DFT results

Task: estimate the HSE06 ΔSCF on r²SCAN geometries result for an In atom (neighbours O at 2.15, 2.18, 2.21, 2.23, 2.24 and 2.29 Å; nearest metal Zn at 3.14 Å; 2.35 Å from the defect) at interstitial H (charge +1; as a hydroxyl; nearest metals In at 2.4 Å, Zn at 2.5 Å, Zn at 2.6 Å, In at 2.6 Å and In at 2.6 Å) in a-In–Ga–Zn–O with cation ratio In:Ga:Zn = 3:1:1 (remark: not checked against measurements; a learned potential made the glass; without the cell's charged background, about 0.2 eV higher per unit of positive charge).
Answer: ΔEB(In 3d) with respect to the pristine-film In average 0.29 eV

Q: What does HSE06 ΔSCF on r²SCAN geometries give for an In atom (neighbours O at 2.07, 2.11, 2.12, 2.16 and 2.19 Å; nearest metal Zn at 3.05 Å) in a-In–Ga–Zn–O with cation ratio In:Ga:Zn = 1:1:4 (melt-quench model no. 5, without defects) (remark: not checked against measurements; a learned potential made the glass)?
A: The ΔEB(In 3d) with respect to the pristine-film In average is -0.15 eV.

Q: What does LAK ΔSCF on r²SCAN geometries give for a metal with a share of the trapped electrons at interstitial H (charge -1; with two electrons trapped on metals) in a-In–Ga–Zn–O with cation ratio In:Ga:Zn = 5:1:6 (remark: not checked against measurements; a learned potential made the glass; without the cell's charged background, about 0.2 eV higher per unit of positive charge; most sites may ionize in a larger cell; some sites aren't minima in HSE06; most sites include a lasting rearrangement of the glass; most sites are probably less stable than at charge +1)?
A: The mean In 3d core-level binding-energy shift over 34 In sites (relative to the In mean in the defect-free film) is -0.45 eV, the In 3d binding energy minus its mean value in the defect-free film (minimum over 34 In sites) is -0.79 eV, the highest In 3d core-level shift among 34 In sites, relative to the mean In 3d binding energy of the defect-free film is -0.10 eV, the In 3d XPS binding-energy shift from the element's average in the defect-free film (mean over the 13 sites 3-fold coordinated by O) is -0.43 eV, the In 3d XPS binding-energy shift from the element's average in the defect-free film (mean over the 15 sites 4-fold coordinated by O) is -0.43 eV and the In 3d XPS binding-energy shift from the element's average in the defect-free film (mean over the 6 sites 5-fold coordinated by O) is -0.53 eV.

Task: estimate the r²SCAN ΔSCF result for an In atom (with a share of the trapped electrons; neighbours O at 2.05, 2.13 and 2.23 Å; nearest metal In at 3.00 Å; 4.37 Å from the defect) at interstitial H (charge -1; as a hydroxyl; nearest metals In at 2.3 Å, In at 2.6 Å, In at 2.7 Å, In at 2.9 Å and In at 3.0 Å) in a-In2O3 (remark: not checked against measurements; a learned potential made the glass; metals trap two of the electrons, and in HSE06 such forms are almost never as stable as charge +1; includes a lasting rearrangement of the glass; without the cell's charged background, about 0.2 eV higher per unit of positive charge).
Answer: ΔEB(In 3d) with respect to the pristine-film In average 0.15 eV

Task: estimate the HSE06 ΔSCF on r²SCAN geometries result for an In atom (neighbours O at 2.08, 2.09, 2.11, 2.19 and 2.26 Å; nearest metal In at 3.16 Å; 2.41 Å from the defect) at interstitial H (charge +1; as a hydroxyl; nearest metals In at 2.4 Å, In at 2.4 Å, In at 2.8 Å, In at 2.9 Å and In at 2.9 Å) in amorphous InGaO_x (In/Ga = 3/1) (remark: not checked against measurements; a learned potential made the glass; without the cell's charged background, about 0.2 eV higher per unit of positive charge).
Answer: ΔEB(In 3d) with respect to the pristine-film In average 0.32 eV

Task: estimate the r²SCAN ΔSCF result for an In atom (with a share of the trapped electrons; neighbours O at 2.09, 2.13, 2.30 and 2.39 Å; nearest metal Zn at 2.49 Å; 4.04 Å from the defect) at interstitial H (charge -1; as a hydroxyl; nearest metals In at 2.3 Å, In at 2.5 Å, Zn at 2.5 Å, Zn at 2.6 Å and Zn at 2.7 Å) in a-In–Ga–Zn–O with cation ratio In:Ga:Zn = 2:1:3 (remark: not checked against measurements; a learned potential made the glass; metals trap two of the electrons, and in HSE06 such forms are almost never as stable as charge +1; without the cell's charged background, about 0.2 eV higher per unit of positive charge).
Answer: ΔEB(In 3d) with respect to the pristine-film In average -0.62 eV

Task: estimate the HSE06 ΔSCF on r²SCAN geometries result for an In atom (neighbours O at 2.15, 2.24, 2.25, 2.26 and 2.33 Å; H at 1.77 Å; nearest metal Ga at 3.29 Å; 1.77 Å from the defect) at interstitial H (charge -1; as H on metal; nearest metals In at 1.8 Å, Ga at 2.3 Å, Ga at 2.5 Å, In at 3.0 Å and In at 3.1 Å) in amorphous InGaO_x (In/Ga = 1/2) (remark: not checked against measurements; a learned potential made the glass; usually not the lowest form at this charge; without the cell's charged background, about 0.2 eV higher per unit of positive charge).
Answer: ΔEB(In 3d) with respect to the pristine-film In average -0.21 eV

Task: estimate the HSE06 ΔSCF on r²SCAN geometries result for an In atom (neighbours O at 2.08, 2.11, 2.13, 2.31 and 2.41 Å; H at 1.94 Å; nearest metal In at 3.12 Å; 1.94 Å from the defect) at an O vacancy holding two H (charge +2; as one H on metal and a hydroxyl; the missing O was bonded to 3 In and 1 Ga; nearest metals In at 2.1 Å, In at 2.2 Å, Ga at 2.4 Å, In at 2.4 Å and Ga at 3.7 Å) in amorphous In-Ga-Zn oxide (In:Ga:Zn = 3:2:1) (remark: not checked against measurements; a learned potential made the glass; without the cell's charged background, about 0.2 eV higher per unit of positive charge).
Answer: ΔEB(In 3d) with respect to the pristine-film In average 0.15 eV

Q: What does HSE06 ΔSCF on r²SCAN geometries give for an In atom (neighbours O at 2.16, 2.16, 2.24, 2.25 and 2.34 Å; H at 1.87 Å; nearest metal Zn at 3.15 Å; 1.87 Å from the defect) at an O vacancy holding two H (charge 0; as two H on metals; the missing O was bonded to 3 In; nearest metals In at 1.8 Å, In at 2.2 Å, In at 2.3 Å, In at 3.1 Å and In at 3.3 Å) in amorphous InZnO_x (In/Zn = 5/1) (remark: not checked against measurements; a learned potential made the glass; includes a lasting rearrangement of the glass)?
A: The ΔEB(In 3d) with respect to the pristine-film In average is 0.18 eV.

Task: estimate the HSE06 ΔSCF result for an In atom (bonded to 5 O at 2.06 to 2.34 Å; 5.3 Å from the defect's centre; 7.0 Å into the amorphous In3GaZn2O8 from the other interface) at an O vacancy with added N (charge +4; spin moment 1 μB; 6.9 Å into the amorphous In3GaZn2O8 from the interface) in a stack of amorphous In3GaZn2O8 with an amorphous Al2O3 overlayer (remark: atoms' shifts narrowly missed their lab check; one small model of the interface; the mean of any spin-split line; includes a wider rearrangement of the stack; an unsure alignment; atoms move off their sites).
Answer: core-level shift (CLS) of In 3d from its mean binding energy inside the pristine (defect-free) amorphous In3GaZn2O8 0.60 eV

Task: estimate the LAK ΔSCF on r²SCAN geometries result for an In atom (with a share of the trapped electrons; neighbours O at 2.17, 2.20, 2.25 and 2.36 Å; nearest metal Ga at 2.66 Å; 4.73 Å from the defect) at an O vacancy holding one H (charge -1; as H on metal; the missing O was bonded to 1 In, 1 Ga and 1 Zn; nearest metals Zn at 1.5 Å, In at 2.1 Å, Ga at 2.5 Å, Zn at 3.3 Å and Zn at 3.4 Å) in a-In–Ga–Zn–O with cation ratio In:Ga:Zn = 5:1:3 (remark: not checked against measurements; a learned potential made the glass; it may ionize in a larger cell; metals trap two of the electrons, and in HSE06 such forms are almost never as stable as charge +1; without the cell's charged background, about 0.2 eV higher per unit of positive charge).
Answer: ΔEB(In 3d) with respect to the pristine-film In average -0.38 eV

Q: What does LAK ΔSCF on r²SCAN geometries give for an In atom (neighbours O at 2.12, 2.14, 2.15 and 2.23 Å; H at 1.80 Å; nearest metal In at 3.24 Å; 1.8 Å from the defect) at an O vacancy holding two H (charge 0; as two H on metals; the missing O was bonded to 2 In and 2 Ga; nearest metals Ga at 2.2 Å, Ga at 2.2 Å, In at 2.3 Å, In at 2.8 Å and In at 3.4 Å) in amorphous InGaO_x (In/Ga = 1/1) (remark: not checked against measurements; a learned potential made the glass)?
A: The ΔEB(In 3d) with respect to the pristine-film In average is 0.13 eV.

Q: What does HSE06 ΔSCF on r²SCAN geometries give for an In atom (with a share of the trapped electrons; neighbours O at 2.08, 2.11 and 2.28 Å; nearest metal In at 2.82 Å; 3.17 Å from the defect) at interstitial H (charge -1; as a hydroxyl; nearest metals In at 2.6 Å, In at 2.7 Å, In at 3.2 Å, In at 3.2 Å and In at 3.4 Å) in amorphous In-Zn oxide (In:Zn = 1:1) (remark: not checked against measurements; a learned potential made the glass; it may ionize in a larger cell; metals trap two of the electrons, and in HSE06 such forms are almost never as stable as charge +1; without the cell's charged background, about 0.2 eV higher per unit of positive charge)?
A: The ΔEB(In 3d) with respect to the pristine-film In average is -0.36 eV.

Q: What does r²SCAN ΔSCF give for an In atom (neighbours O at 2.05, 2.22, 2.22, 2.23 and 2.60 Å; H at 1.88 Å; nearest metal In at 3.18 Å; 1.88 Å from the defect) at an O vacancy holding one H (charge +1; as H on metal; the missing O was bonded to 3 In and 1 Zn; nearest metals In at 2.1 Å, In at 2.2 Å, In at 2.5 Å, Zn at 2.7 Å and In at 3.6 Å) in amorphous InZnO_x (In/Zn = 2/1) (remark: not checked against measurements; a learned potential made the glass; includes a lasting rearrangement of the glass; without the cell's charged background, about 0.2 eV higher per unit of positive charge)?
A: The ΔEB(In 3d) with respect to the pristine-film In average is 0.18 eV.

Task: estimate the r²SCAN ΔSCF result for B on Ga's site next to In on Ga's site in wurtzite GaN (P63mc) (charge 0, atom: In with 4 N at 2.10 to 2.14 Å, part of the defect) (remark: such values missed their lab check, which had only other elements).
Answer: ΔEB(In 3d) relative to In_Ga (q = 0) 0.06 eV, initial-state term of ΔEB(In 3d) (reference: In on the Ga site, defect charge 0) 0.07 eV and final-state contribution to the In 3d core-level shift relative to In on the Ga site in charge state 0 -0.01 eV

Q: What does r²SCAN ΔSCF give for an In atom (neighbours O at 2.05, 2.08, 2.13, 2.22, 2.33 and 2.40 Å; nearest metal Ga at 3.06 Å) in a-In–Ga–Zn–O with cation ratio In:Ga:Zn = 1:4:1 (melt-quench model no. 5, without defects) (remark: not checked against measurements; a learned potential made the glass)?
A: The ΔEB(In 3d) with respect to the pristine-film In average is 0.12 eV.

Q: What does HSE06 ΔSCF give for an In atom (bonded to 5 O at 2.14 to 2.33 Å and 1 In at 2.88 Å; 3.9 Å from the defect's centre; 1.3 Å into the bixbyite In2O3 from the interface) at an O vacancy with 2 N in place of 2 O beside it (charge +4; 0.9 Å into the amorphous Al2O3 from the interface) in a stack of amorphous-Al2O3/bixbyite-In2O3(001) stack (remark: atoms' shifts narrowly missed their lab check; one small model of the interface; includes a wider rearrangement of the stack; atoms move off their sites)?
A: The XPS binding-energy shift of In 3d from the same atom's defect-free value is 1.29 eV.

Task: estimate the r²SCAN ΔSCF result for an In atom (with a share of the trapped electrons; neighbours O at 2.14, 2.20, 2.21, 2.24 and 2.65 Å; nearest metal In at 2.67 Å; 5.9 Å from the defect) at interstitial H (charge -1; as a hydroxyl; nearest metals Ga at 2.4 Å, Zn at 2.4 Å, In at 2.5 Å, In at 2.8 Å and Ga at 3.3 Å) in non-crystalline InGaZnO4 formed by cooling at 3 kelvin per picosecond (remark: not checked against measurements; a learned potential made the glass; it may ionize in a larger cell; metals trap two of the electrons, and in HSE06 such forms are almost never as stable as charge +1; includes a lasting rearrangement of the glass; without the cell's charged background, about 0.2 eV higher per unit of positive charge).
Answer: ΔEB(In 3d) with respect to the pristine-film In average -0.71 eV

Q: What does HSE06 ΔSCF on r²SCAN geometries give for an In atom (neighbours O at 2.04, 2.12, 2.15, 2.17 and 2.19 Å; nearest metal Ga at 3.06 Å) in amorphous In-Ga-Zn oxide (In:Ga:Zn = 1:2:1) (defect-free, quenched sample 8) (remark: not checked against measurements; a learned potential made the glass)?
A: The ΔEB(In 3d) with respect to the pristine-film In average is 0.41 eV.

Q: What does LAK ΔSCF on r²SCAN geometries give for an In atom (with a share of the trapped electrons; neighbours O at 2.07, 2.12 and 2.21 Å; nearest metal Ga at 2.58 Å; 1.93 Å from the defect) at an O vacancy holding one H (charge -1; as H on metal; the missing O was bonded to 2 In and 2 Ga; nearest metals In at 1.9 Å, Ga at 1.9 Å, Ga at 2.1 Å, In at 2.6 Å and Ga at 3.5 Å) in amorphous InGaO_x (In/Ga = 2/1) (remark: not checked against measurements; a learned potential made the glass; metals trap two of the electrons, and in HSE06 such forms are almost never as stable as charge +1; without the cell's charged background, about 0.2 eV higher per unit of positive charge)?
A: The ΔEB(In 3d) with respect to the pristine-film In average is -0.38 eV.

Q: What does LAK ΔSCF on r²SCAN geometries give for an In atom (with a share of the trapped electrons; neighbours O at 2.09, 2.24, 2.32, 2.36 and 2.43 Å; nearest metal Ga at 2.66 Å; 1.85 Å from the defect) at an O vacancy (charge 0; the missing O was bonded to 2 In and 2 Ga; nearest metals Ga at 1.6 Å, In at 1.8 Å, In at 2.5 Å, Ga at 2.8 Å and Zn at 2.9 Å) in amorphous In-Ga-Zn oxide (In:Ga:Zn = 2:3:1) (remark: not checked against measurements; a learned potential made the glass)?
A: The ΔEB(In 3d) with respect to the pristine-film In average is -0.04 eV.

Q: What does HSE06 ΔSCF on r²SCAN geometries give for an In atom (with a share of the trapped electrons; neighbours O at 2.12, 2.15 and 2.20 Å; nearest metal Zn at 2.73 Å; 4.56 Å from the defect) at interstitial H (charge -1; as a hydroxyl; nearest metals Zn at 2.4 Å, Zn at 2.6 Å, Zn at 2.7 Å, Zn at 2.9 Å and Zn at 3.0 Å) in amorphous InZnO_x (In/Zn = 1/5) (remark: not checked against measurements; a learned potential made the glass; it may ionize in a larger cell; metals trap two of the electrons, and in HSE06 such forms are almost never as stable as charge +1; without the cell's charged background, about 0.2 eV higher per unit of positive charge)?
A: The ΔEB(In 3d) with respect to the pristine-film In average is -1.11 eV.

Q: What does r²SCAN ΔSCF give for an In atom (neighbours O at 2.10, 2.13, 2.14 and 2.18 Å; H at 1.92 Å; nearest metal In at 3.16 Å; 1.92 Å from the defect) at an O vacancy holding one H (charge +1; as H on metal; the missing O was bonded to 3 In and 1 Zn; nearest metals In at 2.2 Å, In at 2.3 Å, Zn at 2.5 Å, In at 2.6 Å and Ga at 3.3 Å) in a-In–Ga–Zn–O with cation ratio In:Ga:Zn = 4:1:1 (remark: not checked against measurements; a learned potential made the glass; without the cell's charged background, about 0.2 eV higher per unit of positive charge)?
A: The ΔEB(In 3d) with respect to the pristine-film In average is 0.35 eV.

Q: What does HSE06 ΔSCF give for an In atom (bonded to 5 O at 2.11 to 2.47 Å and 1 N at 2.17 Å; bonded to the added N; 0.6 Å into the amorphous Al2O3 from the interface) at an O vacancy with added N (charge +4; spin moment 1 μB; 1.5 Å into the amorphous Al2O3 from the interface) in a stack of amorphous InGaZnO4 with an amorphous Al2O3 overlayer (remark: atoms' shifts narrowly missed their lab check; one small model of the interface; the mean of any spin-split line; includes a wider rearrangement of the stack; an unsure alignment; atoms move off their sites)?
A: The XPS binding-energy shift of In 3d from the same atom's defect-free value is 0.69 eV.